Relaxed structures from a DFT study of the etch step (*O)3Si(CH3) + HF(g) + H2O(g) → (*O)3SiF + CH4(g) + H2O(g) (HF replacing CH3, with H2O as the proton's relay) on α-cristobalite SiO2(101) with 4.9 Si-CH3 per nm²

They can include metastable forms, forms that only their symmetry keeps from distorting, and reference structures, such as a clean host or a free molecule. Many lattices were held, and may come from another functional. Learned potentials proposed many of the starting structures, and made any amorphous part.

A slab (8 C, 1 F, 35 H, 57 O and 32 Si atoms), relaxed in r2SCAN+rVV10 with the first 40 atoms held:
133
Lattice="12.8567 0 0 -2.0524 12.6918 0 0 0 25" pbc="T T F"
H 7.08 2.814 6
H 3.353 5.987 6
H -0.375 9.16 6
H 8.755 12.333 6
H 1.73 0.184 6.474
H 10.859 3.357 6.474
H 7.132 6.53 6.474
H 3.405 9.703 6.474
O 5.86 1.102 7.332
O 2.133 4.275 7.332
O 11.262 7.448 7.332
O 7.535 10.621 7.332
Si 6.589 2.542 7.355
Si 2.862 5.715 7.355
Si -0.866 8.888 7.355
Si 8.264 12.061 7.355
Si 2.254 0.295 7.843
O 9.267 0.518 7.774
Si 11.383 3.467 7.843
O 5.539 3.691 7.774
Si 7.656 6.64 7.843
O 1.812 6.864 7.774
Si 3.929 9.813 7.843
O 10.941 10.037 7.774
O 0 2.816 7.898
O 9.129 5.989 7.898
O 5.402 9.162 7.898
O 1.675 12.335 7.898
Si 5.232 0.017 8.345
O 2.383 1.84 8.29
Si 1.505 3.19 8.345
O 11.512 5.013 8.29
Si 10.634 6.363 8.345
O 7.785 8.186 8.29
Si 6.907 9.536 8.345
O 4.058 11.358 8.29
O 7.806 2.577 8.414
O 4.078 5.75 8.414
O 0.351 8.923 8.414
O 9.481 12.096 8.414
Si 9.102 1.721 8.842
Si 5.376 4.893 8.841
Si 1.648 8.066 8.842
Si 10.779 11.239 8.84
O 10.41 2.671 8.869
O 6.681 5.846 8.866
O 2.954 9.019 8.866
O -0.773 12.192 8.867
O 5.27 0.64 9.838
O 1.553 3.806 9.841
O 10.676 6.981 9.842
O 6.966 10.149 9.841
O 8.888 1.13 10.332
O 5.163 4.288 10.317
O 1.433 7.474 10.325
O 10.564 10.636 10.318
Si 4.744 0.383 11.342
Si 1.019 3.544 11.341
Si 10.148 6.709 11.343
Si 6.43 9.891 11.339
O 0.253 2.122 11.362
O 9.402 5.278 11.364
O 5.652 8.481 11.379
O 1.95 11.642 11.384
O 5.416 11.084 11.735
O 11.005 0.604 11.84
Si 9.549 1.293 11.792
O 3.718 1.547 11.775
O 7.277 3.769 11.816
Si 5.814 4.455 11.785
O -0.013 4.715 11.754
O 3.551 6.943 11.814
Si 2.089 7.627 11.793
O 9.112 7.873 11.772
O -0.167 10.117 11.81
Si -1.632 10.794 11.782
O 5.981 6.014 12.188
O 2.248 9.179 12.228
O -1.481 12.349 12.204
Si 12.506 0.988 12.349
O 9.682 2.833 12.262
Si 5.039 7.329 12.345
O 5.977 0.425 12.393
O 2.223 3.571 12.421
Si 8.755 4.173 12.363
O 11.362 6.75 12.415
O 7.639 9.923 12.419
Si 1.316 10.508 12.355
O 4.836 3.731 12.839
O 1.12 6.88 12.845
O 10.257 10.048 12.838
Si 5.214 12.247 12.844
O 8.587 0.533 12.872
Si 3.551 2.741 12.872
Si -0.176 5.902 12.854
Si 8.959 9.074 12.857
C 12.456 1.535 14.109
C 8.647 4.783 14.095
H 7.899 5.58 14.139
C 4.959 7.857 14.11
C 1.214 11.07 14.109
H 0.364 11.748 14.226
H 11.613 2.211 14.277
H 4.101 8.518 14.262
H 0.512 2.055 14.41
H 5.855 8.393 14.433
H 2.108 11.603 14.442
H 8.999 1.114 14.528
H 9.591 5.187 14.464
C 5.01 11.572 14.542
C 3.396 2.112 14.59
C -0.347 5.248 14.565
C 8.795 8.456 14.582
H 4.243 10.794 14.559
H 2.646 1.325 14.683
H 11.703 4.517 14.652
H 7.958 7.768 14.709
H 12.33 0.67 14.768
H 8.324 3.987 14.77
H 4.83 6.986 14.758
H 1.056 10.217 14.775
H 4.361 1.718 14.923
H 0.584 4.758 14.864
H 9.708 7.929 14.872
H 5.943 11.116 14.888
H 4.714 12.356 15.245
H 3.127 2.925 15.271
H -0.542 6.058 15.274
H 8.658 9.291 15.276
O 9.076 1.528 15.413
H 7.575 1.877 15.757
F 6.638 2.057 15.866
H 9.454 0.855 15.987

A slab (8 C, 1 F, 35 H, 57 O and 32 Si atoms), relaxed in r2SCAN+rVV10 with the first 40 atoms held:
133
Lattice="12.8567 0 0 -2.0524 12.6918 0 0 0 25" pbc="T T F"
H 7.08 2.814 6
H 3.353 5.987 6
H -0.375 9.16 6
H 8.755 12.333 6
H 1.73 0.184 6.474
H 10.859 3.357 6.474
H 7.132 6.53 6.474
H 3.405 9.703 6.474
O 5.86 1.102 7.332
O 2.133 4.275 7.332
O 11.262 7.448 7.332
O 7.535 10.621 7.332
Si 6.589 2.542 7.355
Si 2.862 5.715 7.355
Si -0.866 8.888 7.355
Si 8.264 12.061 7.355
Si 2.254 0.295 7.843
O 9.267 0.518 7.774
Si 11.383 3.467 7.843
O 5.539 3.691 7.774
Si 7.656 6.64 7.843
O 1.812 6.864 7.774
Si 3.929 9.813 7.843
O 10.941 10.037 7.774
O 0 2.816 7.898
O 9.129 5.989 7.898
O 5.402 9.162 7.898
O 1.675 12.335 7.898
Si 5.232 0.017 8.345
O 2.383 1.84 8.29
Si 1.505 3.19 8.345
O 11.512 5.013 8.29
Si 10.634 6.363 8.345
O 7.785 8.186 8.29
Si 6.907 9.536 8.345
O 4.058 11.358 8.29
O 7.806 2.577 8.414
O 4.078 5.75 8.414
O 0.351 8.923 8.414
O 9.481 12.096 8.414
Si 9.105 1.722 8.84
Si 5.376 4.895 8.843
Si 1.648 8.065 8.841
Si 10.78 11.239 8.844
O 10.409 2.674 8.869
O 6.682 5.845 8.866
O 2.953 9.02 8.866
O -0.772 12.193 8.866
O 5.263 0.636 9.841
O 1.54 3.802 9.844
O 10.671 6.974 9.843
O 6.954 10.16 9.838
O 8.905 1.119 10.325
O 5.159 4.306 10.326
O 1.433 7.451 10.313
O 10.573 10.646 10.326
Si 4.692 0.366 11.325
Si 0.985 3.541 11.337
Si 10.128 6.718 11.342
O 5.659 8.432 11.319
Si 6.411 9.856 11.325
O 0.21 2.123 11.352
O 9.37 5.29 11.375
O 1.896 11.631 11.353
O 9.1 7.894 11.748
O 5.353 11.018 11.737
Si 9.534 1.284 11.802
O 3.676 1.536 11.755
O 7.256 3.77 11.839
Si 5.792 4.455 11.804
O -0.036 4.719 11.754
O 3.54 6.933 11.83
Si 2.078 7.616 11.784
Si -1.655 10.805 11.806
O 10.984 0.583 11.907
O -0.197 10.114 11.87
O 9.665 2.829 12.244
O 2.238 9.174 12.184
O -1.493 12.362 12.224
O 5.947 6.001 12.259
Si 5.027 7.341 12.348
O 5.917 0.389 12.396
Si 12.495 1.001 12.379
O 2.19 3.561 12.422
Si 8.743 4.169 12.364
O 11.338 6.751 12.418
O 7.601 9.908 12.418
Si 1.307 10.494 12.357
O 8.539 0.503 12.822
O 4.813 3.697 12.837
O 1.101 6.884 12.837
O 10.206 10.073 12.839
Si 5.189 12.249 12.752
Si 3.514 2.725 12.858
Si -0.197 5.908 12.854
Si 8.931 9.068 12.867
H 8.271 11.875 13.938
C 12.468 1.596 14.12
C 8.668 4.733 14.115
C 4.967 8.012 14.061
H 4.234 8.824 14.112
C 1.324 11.034 14.116
H 7.852 5.45 14.237
F 5.016 11.681 14.227
H 11.578 2.21 14.284
H 0.632 11.865 14.273
H 0.485 2.203 14.368
H 9.589 5.217 14.446
H 5.927 8.422 14.381
H 2.321 11.35 14.438
C 3.362 2.076 14.572
C -0.361 5.268 14.571
C 8.787 8.404 14.571
H 2.526 1.385 14.688
H 11.709 4.517 14.661
H 7.963 7.699 14.685
H 12.409 0.753 14.813
H 8.471 3.885 14.778
H 4.669 7.242 14.778
H 9.713 7.885 14.837
H 1.008 10.208 14.76
H 4.278 1.549 14.851
H 0.58 4.806 14.885
O 8.303 11.764 14.896
H 7.386 11.888 15.163
H 3.222 2.899 15.28
H -0.582 6.082 15.266
H 8.643 9.236 15.265
H 5.982 10.252 16.174
H 6.63 8.94 17.18
C 6.296 9.977 17.181
H 7.116 10.619 17.502
H 5.454 10.089 17.864

A slab (8 C, 1 F, 35 H, 57 O and 32 Si atoms), relaxed in r2SCAN+rVV10 with the first 40 atoms held:
133
Lattice="12.8567 0 0 -2.0524 12.6918 0 0 0 25" pbc="T T F"
H 7.08 2.814 6
H 3.353 5.987 6
H -0.375 9.16 6
H 8.755 12.333 6
H 1.73 0.184 6.474
H 10.859 3.357 6.474
H 7.132 6.53 6.474
H 3.405 9.703 6.474
O 5.86 1.102 7.332
O 2.133 4.275 7.332
O 11.262 7.448 7.332
O 7.535 10.621 7.332
Si 6.589 2.542 7.355
Si 2.862 5.715 7.355
Si -0.866 8.888 7.355
Si 8.264 12.061 7.355
Si 2.254 0.295 7.843
O 9.267 0.518 7.774
Si 11.383 3.467 7.843
O 5.539 3.691 7.774
Si 7.656 6.64 7.843
O 1.812 6.864 7.774
Si 3.929 9.813 7.843
O 10.941 10.037 7.774
O 0 2.816 7.898
O 9.129 5.989 7.898
O 5.402 9.162 7.898
O 1.675 12.335 7.898
Si 5.232 0.017 8.345
O 2.383 1.84 8.29
Si 1.505 3.19 8.345
O 11.512 5.013 8.29
Si 10.634 6.363 8.345
O 7.785 8.186 8.29
Si 6.907 9.536 8.345
O 4.058 11.358 8.29
O 7.806 2.577 8.414
O 4.078 5.75 8.414
O 0.351 8.923 8.414
O 9.481 12.096 8.414
Si 9.104 1.722 8.839
Si 5.376 4.894 8.84
Si 1.649 8.066 8.841
Si 10.778 11.238 8.842
O 10.409 2.673 8.869
O 6.682 5.845 8.867
O 2.954 9.02 8.867
O -0.773 12.192 8.867
O 5.281 0.632 9.842
O 1.55 3.807 9.843
O 10.671 6.978 9.842
O 6.962 10.152 9.839
O 8.892 1.131 10.328
O 5.16 4.29 10.318
O 1.438 7.463 10.32
O 10.564 10.637 10.321
Si 4.746 0.363 11.34
Si 1.019 3.531 11.342
Si 10.149 6.716 11.348
Si 6.439 9.885 11.342
O 0.263 2.104 11.353
O 9.405 5.281 11.38
O 5.669 8.468 11.372
O 1.943 11.629 11.371
O 5.413 11.068 11.745
O 11.005 0.601 11.844
Si 9.549 1.287 11.788
O 3.719 1.533 11.762
O 7.279 3.761 11.806
Si 5.816 4.45 11.783
O -0.015 4.693 11.774
O 3.564 6.935 11.806
Si 2.1 7.616 11.784
O 9.112 7.872 11.782
O -0.167 10.104 11.803
Si -1.634 10.78 11.788
O 5.983 6.002 12.207
O 2.255 9.169 12.215
O -1.48 12.336 12.216
Si 12.51 0.976 12.347
O 9.69 2.828 12.265
Si 5.048 7.328 12.345
Si 1.316 10.492 12.346
O 5.962 0.397 12.413
O 2.228 3.558 12.42
Si 8.756 4.164 12.356
O 11.374 6.75 12.406
O 7.647 9.923 12.414
O 4.848 3.708 12.839
O 1.137 6.863 12.838
O 10.267 10.028 12.842
O 8.566 0.55 12.858
Si 3.556 2.724 12.857
Si -0.17 5.901 12.853
Si 8.957 9.071 12.878
Si 5.218 12.233 12.853
C 12.462 1.563 14.094
C 8.629 4.73 14.106
C 4.959 7.877 14.103
C 1.227 11.043 14.103
H 11.743 2.385 14.169
H 7.869 5.512 14.179
H 4.109 8.552 14.234
H 0.382 11.724 14.236
H 0.569 1.944 14.437
H 5.857 8.407 14.43
H 2.13 11.563 14.431
H 9.014 1.073 14.54
H 9.563 5.142 14.497
C 3.408 2.077 14.573
C -0.347 5.28 14.577
C 8.777 8.444 14.593
H 4.27 10.838 14.641
C 5.064 11.583 14.565
H 2.645 1.302 14.664
H 11.663 4.6 14.688
H 7.954 7.734 14.694
H 12.151 0.751 14.759
H 8.312 3.904 14.752
H 4.808 7.018 14.763
H 1.067 10.185 14.762
H 4.363 1.64 14.879
H 0.557 4.742 14.875
H 9.697 7.937 14.899
H 6.003 11.109 14.871
H 3.168 2.88 15.276
H -0.487 6.113 15.272
H 8.604 9.281 15.275
H 4.849 12.384 15.278
O 9.3 1.169 15.471
H 9.946 1.883 15.467
F 8.457 11.64 15.706
H 7.994 12.482 15.68

A slab (8 C, 1 F, 35 H, 57 O and 32 Si atoms), relaxed in r2SCAN+rVV10 with the first 40 atoms held:
133
Lattice="12.8567 0 0 -2.0524 12.6918 0 0 0 25" pbc="T T F"
H 7.08 2.814 6
H 3.353 5.987 6
H -0.375 9.16 6
H 8.755 12.333 6
H 1.73 0.184 6.474
H 10.859 3.357 6.474
H 7.132 6.53 6.474
H 3.405 9.703 6.474
O 5.86 1.102 7.332
O 2.133 4.275 7.332
O 11.262 7.448 7.332
O 7.535 10.621 7.332
Si 6.589 2.542 7.355
Si 2.862 5.715 7.355
Si -0.866 8.888 7.355
Si 8.264 12.061 7.355
Si 2.254 0.295 7.843
O 9.267 0.518 7.774
Si 11.383 3.467 7.843
O 5.539 3.691 7.774
Si 7.656 6.64 7.843
O 1.812 6.864 7.774
Si 3.929 9.813 7.843
O 10.941 10.037 7.774
O 0 2.816 7.898
O 9.129 5.989 7.898
O 5.402 9.162 7.898
O 1.675 12.335 7.898
Si 5.232 0.017 8.345
O 2.383 1.84 8.29
Si 1.505 3.19 8.345
O 11.512 5.013 8.29
Si 10.634 6.363 8.345
O 7.785 8.186 8.29
Si 6.907 9.536 8.345
O 4.058 11.358 8.29
O 7.806 2.577 8.414
O 4.078 5.75 8.414
O 0.351 8.923 8.414
O 9.481 12.096 8.414
Si 9.103 1.722 8.839
Si 5.376 4.894 8.841
Si 1.648 8.066 8.841
Si 10.778 11.238 8.842
O 10.41 2.672 8.869
O 6.682 5.845 8.867
O 2.954 9.019 8.867
O -0.773 12.192 8.867
O 5.279 0.633 9.842
O 1.549 3.806 9.843
O 10.672 6.98 9.842
O 6.961 10.151 9.84
O 8.888 1.132 10.328
O 5.164 4.29 10.319
O 1.436 7.464 10.32
O 10.562 10.636 10.32
Si 4.749 0.359 11.341
Si 1.02 3.525 11.342
Si 10.15 6.71 11.346
Si 6.441 9.882 11.343
O 0.271 2.094 11.352
O 9.411 5.272 11.369
O 5.672 8.464 11.377
O 1.954 11.621 11.37
O 5.414 11.064 11.747
O 11.006 0.598 11.833
Si 9.55 1.284 11.787
O 3.717 1.523 11.768
O 7.282 3.764 11.815
Si 5.817 4.448 11.786
O -0.019 4.681 11.778
O 3.563 6.934 11.803
Si 2.097 7.612 11.785
O 9.109 7.86 11.787
O -0.164 10.105 11.796
Si -1.634 10.775 11.786
O 5.979 6 12.213
O 2.25 9.163 12.224
O -1.484 12.329 12.219
Si 12.509 0.97 12.345
O 9.691 2.824 12.267
Si 5.045 7.326 12.349
Si 1.317 10.49 12.346
O 5.968 0.398 12.41
O 2.231 3.555 12.418
Si 8.763 4.164 12.356
O 11.375 6.742 12.405
O 7.652 9.921 12.41
O 4.849 3.7 12.837
O 1.137 6.852 12.835
O 10.272 10.016 12.838
O 8.572 0.543 12.859
Si 3.556 2.719 12.859
Si -0.171 5.892 12.854
Si 8.958 9.065 12.878
Si 5.22 12.23 12.853
C 12.448 1.556 14.091
C 8.657 4.746 14.102
C 4.95 7.873 14.107
C 1.217 11.051 14.099
H 11.732 2.381 14.161
H 7.887 5.518 14.178
H 4.093 8.539 14.241
H 0.386 11.751 14.217
H 0.554 1.931 14.443
H 5.843 8.41 14.434
H 2.127 11.552 14.438
H 9.01 1.078 14.54
H 9.592 5.177 14.467
C 3.404 2.082 14.577
C -0.347 5.275 14.579
C 8.775 8.454 14.598
H 4.27 10.83 14.634
C 5.06 11.58 14.563
H 2.628 1.321 14.678
H 11.67 4.587 14.691
H 7.946 7.753 14.71
H 12.129 0.743 14.751
H 8.367 3.926 14.766
H 4.809 7.011 14.765
H 1.03 10.199 14.76
H 4.353 1.631 14.882
H 0.562 4.747 14.88
H 9.691 7.943 14.909
H 6 11.111 14.874
H 3.183 2.893 15.276
H -0.496 6.109 15.272
H 8.612 9.301 15.271
H 4.837 12.379 15.276
O 9.285 1.172 15.474
H 9.931 1.886 15.48
F 8.452 11.652 15.712
H 7.983 12.492 15.686

A slab (8 C, 1 F, 35 H, 57 O and 32 Si atoms), relaxed in r2SCAN+rVV10 with the first 40 atoms held:
133
Lattice="12.8567 0 0 -2.0524 12.6918 0 0 0 25" pbc="T T F"
H 7.08 2.814 6
H 3.353 5.987 6
H -0.375 9.16 6
H 8.755 12.333 6
H 1.73 0.184 6.474
H 10.859 3.357 6.474
H 7.132 6.53 6.474
H 3.405 9.703 6.474
O 5.86 1.102 7.332
O 2.133 4.275 7.332
O 11.262 7.448 7.332
O 7.535 10.621 7.332
Si 6.589 2.542 7.355
Si 2.862 5.715 7.355
Si -0.866 8.888 7.355
Si 8.264 12.061 7.355
Si 2.254 0.295 7.843
O 9.267 0.518 7.774
Si 11.383 3.467 7.843
O 5.539 3.691 7.774
Si 7.656 6.64 7.843
O 1.812 6.864 7.774
Si 3.929 9.813 7.843
O 10.941 10.037 7.774
O 0 2.816 7.898
O 9.129 5.989 7.898
O 5.402 9.162 7.898
O 1.675 12.335 7.898
Si 5.232 0.017 8.345
O 2.383 1.84 8.29
Si 1.505 3.19 8.345
O 11.512 5.013 8.29
Si 10.634 6.363 8.345
O 7.785 8.186 8.29
Si 6.907 9.536 8.345
O 4.058 11.358 8.29
O 7.806 2.577 8.414
O 4.078 5.75 8.414
O 0.351 8.923 8.414
O 9.481 12.096 8.414
Si 9.103 1.72 8.841
Si 5.376 4.893 8.841
Si 1.649 8.067 8.841
Si 10.778 11.239 8.842
O 10.409 2.673 8.867
O 6.681 5.847 8.868
O 2.955 9.019 8.868
O -0.773 12.191 8.867
O 5.274 0.633 9.841
O 1.549 3.804 9.842
O 10.681 6.977 9.842
O 6.952 10.153 9.842
O 8.887 1.117 10.319
O 5.161 4.297 10.322
O 1.438 7.472 10.324
O 10.564 10.639 10.322
Si 4.743 0.366 11.341
Si 1.015 3.537 11.342
Si 10.144 6.714 11.341
Si 6.424 9.886 11.342
O 0.264 2.11 11.373
O 9.387 5.289 11.371
O 5.661 8.46 11.361
O 1.938 11.63 11.371
O 11.008 0.587 11.807
Si 9.547 1.272 11.784
O 3.71 1.531 11.764
O 7.28 3.762 11.816
Si 5.817 4.443 11.789
O -0.017 4.706 11.761
O 3.548 6.94 11.832
Si 2.083 7.623 11.795
O 9.115 7.885 11.755
O -0.178 10.107 11.818
Si -1.643 10.791 11.792
O 5.388 11.049 11.769
O 9.704 2.826 12.208
O 5.97 5.998 12.225
O 2.241 9.173 12.237
O -1.482 12.344 12.222
Si 8.769 4.15 12.347
Si 5.043 7.326 12.334
O 5.959 0.402 12.411
Si 12.492 0.977 12.35
O 2.231 3.575 12.414
O 11.357 6.745 12.415
O 7.628 9.908 12.422
Si 1.306 10.502 12.35
O 8.577 0.531 12.84
O 4.847 3.699 12.842
O 1.116 6.872 12.845
O 10.246 10.046 12.844
Si 3.546 2.726 12.854
Si -0.184 5.896 12.855
Si 8.951 9.065 12.865
Si 5.227 12.251 12.853
C 12.391 1.535 14.104
C 8.683 4.692 14.107
C 4.974 7.908 14.093
C 1.214 11.073 14.103
H 11.57 2.249 14.215
H 7.835 5.368 14.246
H 4.15 8.624 14.182
H 0.375 11.765 14.22
H 9.583 5.217 14.436
H 5.907 8.399 14.386
H 2.12 11.591 14.428
H 0.448 2.022 14.45
C 3.374 2.086 14.571
C -0.354 5.251 14.569
H 8.012 7.634 14.634
C 8.785 8.403 14.569
H 4.226 10.886 14.63
C 5.039 11.614 14.57
H 2.567 1.357 14.663
H 11.696 4.521 14.66
H 12.183 0.684 14.76
H 8.534 3.828 14.761
H 4.783 7.058 14.757
H 1.039 10.224 14.771
H 4.304 1.597 14.875
H 0.576 4.76 14.871
H 9.73 7.944 14.875
H 5.965 11.138 14.903
H 3.18 2.902 15.273
H -0.548 6.064 15.274
H 8.543 9.193 15.286
H 4.821 12.433 15.262
H 4.9 8.787 16.234
F 7.312 10.379 16.911
H 6.482 9.923 17.033
O 5.043 9.196 17.099
H 4.367 9.879 17.167

A slab (8 C, 1 F, 35 H, 57 O and 32 Si atoms), relaxed in r2SCAN+rVV10 with the first 40 atoms held:
133
Lattice="12.8567 0 0 -2.0524 12.6918 0 0 0 25" pbc="T T F"
H 7.08 2.814 6
H 3.353 5.987 6
H -0.375 9.16 6
H 8.755 12.333 6
H 1.73 0.184 6.474
H 10.859 3.357 6.474
H 7.132 6.53 6.474
H 3.405 9.703 6.474
O 5.86 1.102 7.332
O 2.133 4.275 7.332
O 11.262 7.448 7.332
O 7.535 10.621 7.332
Si 6.589 2.542 7.355
Si 2.862 5.715 7.355
Si -0.866 8.888 7.355
Si 8.264 12.061 7.355
Si 2.254 0.295 7.843
O 9.267 0.518 7.774
Si 11.383 3.467 7.843
O 5.539 3.691 7.774
Si 7.656 6.64 7.843
O 1.812 6.864 7.774
Si 3.929 9.813 7.843
O 10.941 10.037 7.774
O 0 2.816 7.898
O 9.129 5.989 7.898
O 5.402 9.162 7.898
O 1.675 12.335 7.898
Si 5.232 0.017 8.345
O 2.383 1.84 8.29
Si 1.505 3.19 8.345
O 11.512 5.013 8.29
Si 10.634 6.363 8.345
O 7.785 8.186 8.29
Si 6.907 9.536 8.345
O 4.058 11.358 8.29
O 7.806 2.577 8.414
O 4.078 5.75 8.414
O 0.351 8.923 8.414
O 9.481 12.096 8.414
Si 9.102 1.721 8.842
Si 5.376 4.893 8.841
Si 1.649 8.066 8.842
Si 10.779 11.239 8.84
O 10.41 2.671 8.869
O 6.681 5.847 8.866
O 2.954 9.019 8.866
O -0.773 12.192 8.867
O 5.27 0.642 9.837
O 1.552 3.807 9.841
O 10.677 6.982 9.841
O 6.965 10.147 9.842
O 8.889 1.129 10.332
O 5.164 4.286 10.317
O 1.435 7.474 10.325
O 10.564 10.638 10.319
Si 4.736 0.391 11.339
Si 1.013 3.552 11.341
Si 10.14 6.717 11.34
Si 6.424 9.899 11.339
O 0.24 2.133 11.365
O 9.382 5.292 11.359
O 5.638 8.494 11.387
O 1.935 11.653 11.378
O -0.014 4.73 11.748
O 5.416 11.101 11.723
Si 9.545 1.302 11.793
O 3.714 1.561 11.766
O 7.271 3.77 11.831
Si 5.81 4.459 11.787
O 3.545 6.947 11.829
Si 2.084 7.635 11.794
O 9.111 7.89 11.762
O -0.174 10.122 11.821
Si -1.637 10.802 11.785
O 10.999 0.608 11.852
O 5.979 6.021 12.18
O 2.246 9.19 12.221
O -1.484 12.359 12.201
O 9.682 2.844 12.251
O 5.965 0.43 12.396
Si 12.502 0.996 12.353
O 2.214 3.577 12.423
Si 8.752 4.182 12.363
O 11.349 6.751 12.418
Si 5.036 7.334 12.351
O 7.629 9.93 12.422
Si 1.312 10.517 12.354
O 4.827 3.743 12.842
O 1.107 6.898 12.846
O 10.247 10.064 12.841
Si 5.208 12.256 12.839
O 8.576 0.549 12.873
Si 3.545 2.748 12.871
Si -0.183 5.911 12.853
Si 8.952 9.083 12.855
C 12.459 1.544 14.113
C 8.671 4.787 14.099
C 4.975 7.848 14.121
C 1.228 11.084 14.108
H 7.831 5.48 14.198
H 0.36 11.736 14.242
H 11.609 2.209 14.286
H 4.1 8.479 14.299
H 0.509 2.079 14.404
H 9.578 5.316 14.401
H 5.859 8.411 14.428
H 2.112 11.648 14.415
H 8.976 1.119 14.533
H 4.244 10.778 14.534
C 5.006 11.561 14.53
C 3.385 2.107 14.583
H 11.696 4.522 14.646
C -0.353 5.252 14.562
C 8.786 8.453 14.576
H 2.63 1.324 14.668
H 7.979 7.726 14.682
H 12.35 0.68 14.777
H 8.506 3.962 14.797
H 4.889 6.969 14.766
H 1.115 10.232 14.783
H 4.347 1.704 14.915
H 0.577 4.761 14.863
H 9.716 7.966 14.883
H 5.941 11.105 14.872
H 4.704 12.332 15.243
H 3.119 2.916 15.271
H -0.549 6.061 15.273
H 8.597 9.276 15.271
O 9.032 1.544 15.415
H 7.518 1.874 15.72
F 6.576 2.032 15.814
H 9.415 0.889 16.006

A slab (7 C, 1 F, 29 H, 56 O and 32 Si atoms), relaxed in r2SCAN+rVV10 with the first 40 atoms held:
125
Lattice="12.8567 0 0 -2.0524 12.6918 0 0 0 25" pbc="T T F"
H 7.08 2.814 6
H 3.353 5.987 6
H -0.375 9.16 6
H 8.755 12.333 6
H 1.73 0.184 6.474
H 10.859 3.357 6.474
H 7.132 6.53 6.474
H 3.405 9.703 6.474
O 5.86 1.102 7.332
O 2.133 4.275 7.332
O 11.262 7.448 7.332
O 7.535 10.621 7.332
Si 6.589 2.542 7.355
Si 2.862 5.715 7.355
Si -0.866 8.888 7.355
Si 8.264 12.061 7.355
Si 2.254 0.295 7.843
O 9.267 0.518 7.774
Si 11.383 3.467 7.843
O 5.539 3.691 7.774
Si 7.656 6.64 7.843
O 1.812 6.864 7.774
Si 3.929 9.813 7.843
O 10.941 10.037 7.774
O 0 2.816 7.898
O 9.129 5.989 7.898
O 5.402 9.162 7.898
O 1.675 12.335 7.898
Si 5.232 0.017 8.345
O 2.383 1.84 8.29
Si 1.505 3.19 8.345
O 11.512 5.013 8.29
Si 10.634 6.363 8.345
O 7.785 8.186 8.29
Si 6.907 9.536 8.345
O 4.058 11.358 8.29
O 7.806 2.577 8.414
O 4.078 5.75 8.414
O 0.351 8.923 8.414
O 9.481 12.096 8.414
Si 9.103 1.72 8.842
Si 5.376 4.894 8.843
Si 1.649 8.065 8.841
Si 10.779 11.239 8.843
O 10.409 2.671 8.868
O 6.682 5.846 8.866
O 2.954 9.02 8.867
O -0.773 12.193 8.866
O 5.268 0.642 9.838
O 1.548 3.804 9.843
O 10.675 6.976 9.844
O 6.954 10.16 9.838
O 8.885 1.122 10.326
O 5.162 4.308 10.329
O 1.437 7.45 10.314
O 10.576 10.644 10.327
Si 4.713 0.377 11.328
Si 1.003 3.546 11.34
Si 10.135 6.711 11.341
O 5.653 8.445 11.327
Si 6.413 9.866 11.328
O 0.241 2.123 11.368
O 9.381 5.282 11.368
O 1.915 11.642 11.359
O 5.365 11.032 11.742
O 10.995 0.595 11.836
Si 9.535 1.276 11.796
O 3.693 1.547 11.757
O 7.263 3.774 11.84
Si 5.801 4.461 11.804
O -0.025 4.721 11.752
O 3.544 6.932 11.837
Si 2.083 7.619 11.784
O 9.103 7.881 11.757
Si -1.644 10.803 11.803
O -0.181 10.123 11.859
O 9.672 2.823 12.242
O 2.248 9.177 12.179
O -1.492 12.358 12.231
O 5.957 6.01 12.253
O 5.942 0.408 12.39
Si 12.485 0.993 12.359
O 2.209 3.579 12.421
Si 8.754 4.163 12.362
O 11.343 6.747 12.42
Si 5.031 7.346 12.352
O 7.612 9.909 12.41
Si 1.322 10.501 12.353
O 8.559 0.505 12.836
O 4.826 3.708 12.846
O 1.103 6.891 12.839
O 10.227 10.057 12.84
Si 5.206 12.257 12.77
Si 3.529 2.734 12.859
Si -0.189 5.907 12.852
Si 8.937 9.071 12.854
C 12.409 1.568 14.11
C 8.693 4.738 14.112
C 4.975 8.002 14.073
C 1.334 11.033 14.113
H 4.198 8.769 14.151
F 4.991 11.683 14.231
H 11.534 2.208 14.252
H 7.839 5.407 14.253
H 0.651 11.87 14.269
H 0.434 2.145 14.399
H 9.594 5.282 14.406
H 5.918 8.467 14.371
H 2.333 11.336 14.44
C 3.358 2.079 14.569
C -0.353 5.256 14.566
C 8.77 8.428 14.569
H 2.519 1.388 14.663
H 11.706 4.515 14.654
H 7.988 7.671 14.653
H 12.318 0.717 14.791
H 8.57 3.889 14.791
H 4.743 7.208 14.788
H 1.006 10.207 14.751
H 4.268 1.545 14.856
H 0.584 4.777 14.869
H 9.714 7.974 14.884
H 3.208 2.896 15.282
H -0.558 6.066 15.272
H 8.536 9.24 15.264
